Simulation summary

crystal  symmetry  method  total magnetic moment per atom [μB per atom]
CuTi$_{2}$O$_{5}$  C2/c, No. 15  r2SCAN+U  0.00
BaFeF$_{4}$  Cmc2$_{1}$, No. 36  r2SCAN+rVV10  0.00